Computed values

PBEsol gives a sheet of WSTe (remark: doubtful) a CBM depth below vacuum of 3.09 eV.

r²SCAN gives SnGeSi2O8 in Pm (+1.6% uniaxial strain along [001]) a V/N of 9.3 A^3/atom.

PBEsol gives IrCo2PdSi4 in Pm a N(E) within ~0.2 eV of E_F of 0.280 states/eV per atom.

MACE-MPA-0 (machine-learned potential) gives Cd2Au in I4/mcm (remark: doubtful: the cell is unstable against strain in DFT) a Voigt–Reuss–Hill shear modulus of 6.74 GPa, an E_VRH of 19.51 GPa, a C11 of 66.66 GPa, a C12 of 65.37 GPa, a C13 of 46.39 GPa and a C33 of 100.4 GPa.

PBE predicts that a sheet of SnSSe has a computed VBM–CBM gap of 0.98 eV.

PBEsol gives tetragonal Mo6PtAl in P-4m2, No. 115 (-3% uniaxial strain along [100]) a V/N of 14.9 A^3/atom.

PBEsol gives cubic perovskite CsCdF3 in Pm-3m, No. 221 a V/N of 17.7 A^3/atom.

SevenNet-l3i5 (machine-learned potential) gives rhombohedral Co3PdGeSi3 in R3, No. 146 a V/N of 12.1 A^3/atom.

MACE-MPA-0 (machine-learned potential) predicts that monoclinic Ta5NbN3 in Cm, No. 8 has a Voigt–Reuss–Hill shear modulus of 104.2 GPa, an E_VRH of 280.0 GPa, a ν_VRH of 0.344, a polycrystalline longitudinal sound velocity of 5.570 km/s, a transverse wave speed c_T in a polycrystalline solid of 2.718 km/s and a θ_D from elastic constants of 380.8 K.

PBE+D3(BJ) predicts that rhombohedral Sb2Te3 in R-3m, No. 166 (-1% biaxial strain in the (0001) plane) has an out-of-plane strain normal to (0001) of 1.081 %.

r²SCAN gives tetragonal BiCuSeO in P4/nmm, No. 129 (at 10 GPa) a wavenumber of the lowest-lying optical phonon at the Brillouin zone centre (negative if imaginary) of 60.93 cm^-1.

WC gives trigonal CoNi2Si6 in P-3m1, No. 164 a computed VBM–CBM gap of 0.00 eV.